DFT results

According to r²SCAN0, C2INO [P-1] (under 8 GPa) has a calculated lowest direct bandgap of 2.566 eV.
At the GW (G₀W₀@r²SCAN) level, KMg4Sb3 [R-3m] (+3% equibiaxial strain in (0001), other strain components zero) shows a calculated lowest direct bandgap of 1.511 eV.
At the HSE06 level, ordered Mg0.75Cd0.25O [Cmmm] shows a calculated lowest direct bandgap of 4.096 eV.
According to PBEsol, FrScS2 [P63/mmc] has a calculated lowest direct bandgap of 1.978 eV.
At the HSE06 level, Cs3SO4Br [P-43m] shows a calculated lowest direct bandgap of 4.875 eV.
According to HISS+SOC, ZnSb2S [R3m] has a calculated lowest direct bandgap of 1.691 eV.
At the GW (G₀W₀@PBE) level, half-Heusler TiCoSb [F-43m] (+2.4% biaxial strain in the (001) plane) shows a calculated lowest direct bandgap of 1.964 eV.
According to DSH, Li2Ba2ZrS5 [C2/m] (-0.5% biaxial strain in the (001) plane) has a calculated lowest direct bandgap of 2.829 eV.
At the HSE06 level, cubic aluminium arsenide shows a calculated lowest direct bandgap of 2.884 eV. In experiments on it, the smallest direct gap is 3.0 eV (approximate).
According to HSE06, Sr2HgO3 [R-3m] (keeping the Ba2HgO3 lattice) has a calculated lowest direct bandgap of 3.241 eV.
At the GW (G₀W₀@r²SCAN) level, RbK2ReO4 [I-4] (at 10 GPa) shows a calculated lowest direct bandgap of 5.047 eV.
At the HSE06 level, In3GaPAs3 [Amm2] shows a calculated lowest direct bandgap of 0.424 eV.